Calculated properties

r²SCAN + spin-orbit coupling predicts that Ni$_{5}$MnGe (P4/mmm) has a magnetic anisotropy constant of -0.27 MJ/m³ and a magnetic anisotropy energy of -0.070 meV per magnetic atom. r²SCAN predicts that WNb$_{2}$Ba$_{4}$O$_{12}$ (R3m) has an electron polaron mass of 3.1 m_e. r²SCAN gives the 197Au Mössbauer spectrum of TiCu2Au2 (C2/m) a quadrupole splitting (Au) of -0.95 mm/s, a field gradient Vzz (Au) of -8.26 ×10²¹ V/m² and a field gradient's asymmetry (Au) of 0.70. r²SCAN predicts that AuTi$_{2}$ZrC (P4/mmm) has a field gradient Vzz (Au) of 3.47 ×10²¹ V/m², a field gradient's asymmetry (Au) of 0.00, a quadrupole coupling size (Au) of 45.9 MHz and a highest NQR line (Au) of 22.9 MHz.